DFT results

r²SCAN+rVV10 run on WCl5 adsorption complex on clean Ir(111), molecularly adsorbed at 0.98 per nm² finished: shortest W(adsorbate)-Ir(surface) bond length = 2.48 angstrom, shortest Cl(adsorbate)-Ir(surface) bond length = 2.40 angstrom, maximum adsorption-induced W–Cl bond length change = 0.322 angstrom
BEEF-vdW + harmonic transition-state theory on rescaled rev-vdW-DF2 geometries and vibrations run on O diffusion into the Si-terminated (112) surface of tetragonal WSi2, O coverage 9.7 nm⁻² (8 per cell), least strongly bound atom, lowest-energy adsorption site → lowest-energy subsurface site (depth ≤ 2.15 Å), others stay on the surface (remark: not checked against measurements; the layer reconstructs the surface, and other reconstructions may be lower) finished: log₁₀ rate constant (s⁻¹) at 200 °C = -7.8, log₁₀ rate constant (s⁻¹) at 300 °C = -4.2, log₁₀ rate constant (s⁻¹) at 400 °C = -1.6
RPBE ΔSCF on r²SCAN+rVV10 geometries run on clean Mo(110), surface Mo atom (bonded to 10 Mo, and to 2 C of the adsorbate; 0.1 Å above the adsorbate-free surface's top heavy atom) beside intact adsorbed 1,3-dimethylimidazol-2-ylidene, at a coverage of 0.89/nm² (remark: its lab check passed, but had no case like this) finished: BE(Mo 3d5/2) relative to the Fermi edge with single-line experimental calibration = 227.77 eV, Mo 3d5/2 binding energy shift relative to the substrate peak = -0.12 eV
RPBE run on (102) TB in MnP-type NiSi (remark: not checked against measurements) finished: specific grain boundary energy = 0.547 J/m2